Calculated properties

Compound  Case  Method  Remark  Nuclear quadrupole coupling constant C_Q of ¹⁷O [MHz]  Electric field gradient asymmetry parameter
InGaZnO4 (amorphous, quench rate = 3 K/ps)  O atom (bonded to 2 In and 2 Zn; 3.88 Å from the defect) at interstitial H (charge +1; as a hydroxyl; nearest metals Ga at 2.3 Å, In at 2.5 Å, In at 2.8 Å, In at 3.1 Å and Zn at 3.2 Å)  r2SCAN meta-GGA  such values missed their lab check; a learned potential made the glass  1.18  0.53